Mo4Se3Te5 in Pm, at 4 GPa | LDA (remark: doubtful: the average over energy may be far from the value at the Fermi level itself, and can even change the other way) | density of states within about 0.4 eV of the Fermi energy 0.344 states/eV per atom
Hf₄CNS₂ in P3̄1m | vdW-DF (remark: doubtful) | density of states within about 0.4 eV of the Fermi energy 0.322 states/eV per atom
indium gold oxide InAuO in Pma2 | PBE+U | density of states within about 0.4 eV of the Fermi energy 0.174 states/eV per atom
cobalt nickel silicide CoNiSi₄ in R3̄m | LDA | density of states within about 0.4 eV of the Fermi energy 0.222 states/eV per atom
Nb2W2Se5Te3 in P3m1, +1% biaxial strain in the (0001) plane | LDA | density of states within about 0.4 eV of the Fermi energy 0.424 states/eV per atom
copper aluminate spinel | PBE (remark: not the ground state; doubtful) | density of states within about 0.4 eV of the Fermi energy 0.439 states/eV per atom
TaReAl10 in P312 | LDA | density of states within about 0.4 eV of the Fermi energy 0.200 states/eV per atom
intermetallic Li₆In₅Al in P3m1, 10 GPa | PBE | density of states within about 0.4 eV of the Fermi energy 0.143 states/eV per atom